DFT results

According to r2SCAN meta-GGA, BaPdGaGe2 (I-4m2) has an unscreened plasma energy of the conduction electrons of 3.70 eV, a minimum principal-axis bare plasma energy ħω_p,min of 2.84 eV, an energy of the lowest plasmon mode of 12.52 eV, a LSPR quality factor −ε′/ε″ (λ = 633 nm) of 0.22, a solar-weighted absorptance of an optically thick sample of 43 % and a visible light transmittance of a 10 nm film of 25 %.
At the r2SCAN meta-GGA level, NiRhAs (Pnma) shows an unscreened plasma energy of the conduction electrons of 2.88 eV, a minimum principal-axis bare plasma energy ħω_p,min of 2.70 eV, an energy of the lowest plasmon mode of 22.42 eV, a solar-weighted absorptance of an optically thick sample of 46 %, a visible light transmittance of a 10 nm film of 23 % and a spectral width of the hyperbolic regime of 0.00 eV.
According to r2SCAN meta-GGA, CuAg4Au5 (P4/mmm) has an unscreened plasma energy of the conduction electrons of 8.42 eV, a minimum principal-axis bare plasma energy ħω_p,min of 7.61 eV, a LSPR quality factor −ε′/ε″ (λ = 633 nm) of 4.2, a solar-weighted absorptance of an optically thick sample of 18 %, a visible light transmittance of a 10 nm film of 57 % and a spectral width of the hyperbolic regime of 0.00 eV.
At the r2SCAN meta-GGA level, Tl2RhF8 (C2/m) shows an unscreened plasma energy of the conduction electrons of 1.87 eV, a minimum principal-axis bare plasma energy ħω_p,min of 1.55 eV, an interband absorption edge of 0.38 eV, a solar-weighted absorptance of an optically thick sample of 81 %, a visible light transmittance of a 10 nm film of 75 % and a spectral width of the hyperbolic regime of 0.00 eV.
At the r2SCAN meta-GGA level, Nd2Al3Ge4 (Cmce) shows an unscreened plasma energy of the conduction electrons of 3.54 eV, a minimum principal-axis bare plasma energy ħω_p,min of 2.09 eV, an energy of the lowest plasmon mode of 15.32 eV, a solar-weighted absorptance of an optically thick sample of 37 %, a visible light transmittance of a 10 nm film of 13 % and a spectral width of the hyperbolic regime of 0.00 eV.
At the r2SCAN meta-GGA level, NbFe4Ni (F-43m) shows an unscreened plasma energy of the conduction electrons of 2.81 eV, an energy of the lowest plasmon mode of 10.20 eV, a LSPR quality factor −ε′/ε″ (λ = 633 nm) of 0.10, a solar-weighted absorptance of an optically thick sample of 38 %, a visible light transmittance of a 10 nm film of 18 % and an average interband ε₂ between 800 and 2500 nm of 59.
At the r2SCAN meta-GGA level, Tc6PdPt (P-6m2) shows an unscreened plasma energy of the conduction electrons of 5.44 eV, a minimum principal-axis bare plasma energy ħω_p,min of 5.02 eV, an energy of the lowest plasmon mode of 11.44 eV, a solar-weighted absorptance of an optically thick sample of 34 %, a visible light transmittance of a 10 nm film of 7 % and a spectral width of the hyperbolic regime of 0.00 eV.
According to r2SCAN meta-GGA, La2Pd4AsP3 (P-4m2) has an unscreened plasma energy of the conduction electrons of 3.93 eV, a minimum principal-axis bare plasma energy ħω_p,min of 2.80 eV, an energy of the lowest plasmon mode of 15.36 eV, a solar-weighted absorptance of an optically thick sample of 46 %, a visible light transmittance of a 10 nm film of 34 % and a spectral width of the hyperbolic regime of 0.00 eV.
At the r2SCAN meta-GGA level, SrRu2P2 (I4/mmm) shows an unscreened plasma energy of the conduction electrons of 3.80 eV, a minimum principal-axis bare plasma energy ħω_p,min of 3.38 eV, an energy of the lowest plasmon mode of 17.98 eV, a solar-weighted absorptance of an optically thick sample of 55 %, a visible light transmittance of a 10 nm film of 36 % and a spectral width of the hyperbolic regime of 0.00 eV.
At the r2SCAN meta-GGA level, antiperovskite Ce3InC shows an unscreened plasma energy of the conduction electrons of 1.91 eV, an energy of the lowest plasmon mode of 11.99 eV, a solar-weighted absorptance of an optically thick sample of 48 %, a visible light transmittance of a 10 nm film of 30 % and an average interband ε₂ between 800 and 2500 nm of 33.
At the r2SCAN meta-GGA level, CaRh2Si2 (I4/mmm) shows an unscreened plasma energy of the conduction electrons of 4.61 eV, a minimum principal-axis bare plasma energy ħω_p,min of 4.15 eV, an energy of the lowest plasmon mode of 15.46 eV, a LSPR quality factor −ε′/ε″ (λ = 633 nm) of 0.06, a solar-weighted absorptance of an optically thick sample of 44 % and a visible light transmittance of a 10 nm film of 32 %.
According to r2SCAN meta-GGA, Zr6TaZn5 (Immm) has an unscreened plasma energy of the conduction electrons of 2.58 eV, a minimum principal-axis bare plasma energy ħω_p,min of 2.52 eV, an energy of the lowest plasmon mode of 15.69 eV, a solar-weighted absorptance of an optically thick sample of 44 %, a visible light transmittance of a 10 nm film of 19 % and a spectral width of the hyperbolic regime of 0.00 eV.